- WAl5 (space group P6322), Pb substituting for Al (site 1 of 3), 1 in 40: LDA (remark: doubtful: it includes the strain energy of another functional's geometry) energy of substitution 2.39 eV
- α-cristobalite germanium dioxide, neutral Vac_Ge defect, cell size N_atoms = 24: PBEsol+SOC calculated HOMO-LUMO energy gap ΔE_HL 1.199 eV
- ScAgGa (space group Immm, No. 71): SevenNet-0 (machine-learned potential) volume 18.9 Å3/atom
- ordered Hf₀.₇₅Zr₀.₂₅O₂ (space group I4̄2m, No. 121), Nb_Hf defect (site 2 of 2), 1 out of 12: r2SCAN (remark: doubtful: differences from other cells or methods may come from unequal k-meshes, smearings or other settings) maximum atom-resolved spin moment 0.559 Bohr magnetons
- lutetium scandate (LuScO₃) (space group Pnma, No. 62), (001) surface, t_film = 10.6 Å: PBEsol surface energy σ 1.51 J m-2
- Ag₂TeS₂Se (space group Cmc2₁, No. 36), (010) surface, t_film = 4.2 Å: HSE06 calculated lowest direct bandgap 2.494 eV
- Ni2SnSb (space group Pmmn), (001) surface, 13.5 Å film: r2SCAN electronic density of states near the Fermi level (within about 0.2 eV) 0.557 states/eV per atom
- wolframite-type magnesium tungstate, (001) surface, t_film = 4.9 Å: LAK (remark: doubtful: it includes the strain energy of another functional's geometry) surface energy σ 1.04 J m-2
- NbMoRuC (space group P6̄m2, No. 187), vanadium incorporated on the Nb sublattice, 1 out of 8: HSE06 electronic density of states near the Fermi level (within about 0.4 eV) 0.468 states/eV per atom
- Li2CuO2 (space group C2/m), S substituting for O, 1 in 12: r2SCAN net spin magnetisation per cell 6 Bohr magnetons, maximum atom-resolved spin moment 0.643 Bohr magnetons
- Sr2Zn3O5 (space group Immm), (010) surface, 8.4 Å film: HSE06 calculated energy gap 2.88 eV
- PtPdNi₂Si₂ (space group P4mm, No. 99), Co_Ni defect, 1 out of 8: r2SCAN cell length a 3.535 Å, unit cell dimension c 6.036 Å, mean distance between the dopant and its 12 nearest neighbours 2.539 Å, relative change in volume per atom -0.152 %